When NiS (F-43m) is calculated with DFT-r2SCAN, the net magnetization is 0.00 μB/atom.
We ran r²SCAN+rVV10 on IrSi3P3 (Cm) and found that its net magnetization is 0.00 μB/atom.
When FeNiPdPt (P42/mmc) is calculated with DFT-r2SCAN, the net magnetization is 1.26 μB/atom.
When Cd2NiO4 (Fd-3m) is calculated with DFT-r2SCAN (remark: the magnetic order is undecided), the net magnetization is 0.57 μB/atom.
We ran r²SCAN+U+rVV10 on BeMn2Si2O7 (P-421m) and found that its net magnetization is 0.00 μB/atom.
We ran DFT-PBE on PtBeAl3 (P3m1) and found that its net magnetization is 0.00 μB/atom.
When EuB2O3F2 (P21/c) is calculated with DFT-r2SCAN (remark: the magnetic order is undecided), the net magnetization is 0.88 μB/atom.
We ran DFT-r2SCAN on PdHgPb (I4/mmm) and found that its net magnetization is 0.00 μB/atom.
When KFePO4 (I-4) is calculated with r²SCAN+rVV10, the net magnetization is 0.00 μB/atom.
When K4MnN3 (P-31m) is calculated with DFT-r2SCAN, the net magnetization is 0.00 μB/atom.
When MgIn2F4 (I4/mmm) is calculated with DFT-r2SCAN, the net magnetization is 0.00 μB/atom.
When Lu4Zn15 (Pmmm) is calculated with DFT-r2SCAN, the net magnetization is 0.00 μB/atom.
We ran r²SCAN+U on LuFe2HfO6 (P21) and found that its net magnetization is 0.00 μB/atom.
When zircon-type ScVO4 (I41/amd) is calculated with r²SCAN+U, the net magnetization is 0.00 μB/atom.
When CsAuO2 (Pmma) is calculated with r²SCANh, the net magnetization is 0.00 μB/atom.
When Yb5Ag3 (I4/mcm) is calculated with DFT-r2SCAN, the net magnetization is 0.00 μB/atom.